First-principles data

BaMg3La2 (space group #123), -1.5% axial strain in the [110] direction by r²SCAN+D3(BJ)-ATM+SOC => volume 33.7 Å³/atom
Ta3Nb3Pt2 (space group R32) by BLYP (remark: doubtful: it includes the strain energy of another functional's geometry) => energy of formation -0.38 eV/atom
MoTaNb2C2 (space group #156) by DFT (r2SCAN) => resistivity times mean free path, ρλ (along c) 15.61 10⁻¹⁶ Ω m²
Sr2Bi2O7 (space group #74), uniaxial [001] strain of -2.4%, laterally clamped by M06-SX => calculated band gap 2.36 eV
Ga2AlBN4 (space group #111), (001) in-plane biaxial strain of +1.5% by MS2 => energy relative to the unstrained cell 4.512 meV/atom, mean in-plane stress, positive in tension 4.995 GPa
CaMg2NBi (space group P4/mmm) by sX-LDA => calculated band gap 0.00 eV
YInGe2O7 (space group #5), (001) in-plane biaxial strain of +1% by HISS => calculated smallest direct gap 5.699 eV
InAlN2 (space group R3m), +1.6% biaxial strain in the (10-10) plane by DFT (PBEsol) => volume 13.1 Å³/atom
Be2CdZnTe4 (space group P3m1) by r²SCAN+D3(BJ)-ATM (remark: without LO-TO splitting) => top optical phonon 486 cm-1
K2HfCl2I4 (space group #12), -1.2% axial strain in the [001] direction by DFT (r2SCAN) => longest distance from Cl to its first shell of neighbours 2.427 Å, mean transverse strain 0.354 %
ordered Hg0.25Zn0.75S (space group #8), pressurized to 1.5 GPa by r²SCANh => calculated smallest direct gap 2.280 eV
Mg2HgZn3Te6 (space group #156) by DFT (PBEsol) (remark: without LO-TO splitting) => top optical phonon 283 cm-1